{"formula": "W2Re", "case": "(001) film, about 13 Å thick ({110} on the underlying cubic axes), with Nb for the outermost W", "xc": "GGA-PBEsol", "density of states at the Fermi level [states/eV per atom]": 0.865}
{"formula": "(001)-oriented CoPdSi2 surface", "sg": "P21, #4", "case": "d_slab = 9.2 Å", "xc": "DFT-LDA", "density of states at the Fermi level [states/eV per atom]": 0.612}
{"formula": "(110)-oriented 3C-silver surface", "case": "d_slab = 5.7 Å", "xc": "SCC-DFTB (tight binding)", "density of states at the Fermi level [states/eV per atom]": 0.261}
{"formula": "(001)-oriented PdAg2 surface", "sg": "Immm, #71", "case": "d_slab = 13.0 Å", "xc": "GGA-PBE", "density of states at the Fermi level [states/eV per atom]": 0.350}